First-principles data

- TiZnLi<sub>2</sub>H<sub>8</sub> (P-1), +1.5% uniaxial deformation along [001]: PET-OMat-S (machine-learned potential) (remark: doubtful: it relaxed to a cell whose proportions differ from the given one's by over 8%) energy relative to the unstrained cell -0.006 meV/atom, uniaxial stress, positive in tension 0.079 GPa
- HfGeTe<sub>4</sub> (Cmc2<sub>1</sub>): rev-vdW-DF2 calculated smallest direct gap 0.262 eV
- Ta<sub>3</sub>MnLi<sub>2</sub>O<sub>8</sub> (R3m): PBEsol net magnetic moment 0.3 μB per atom
- tungsten diselenide, 2D sheet, +2% equibiaxial in-plane strain: GFN1-xTB (tight binding) (remark: without LO-TO splitting) highest zone-center phonon frequency 302 cm⁻¹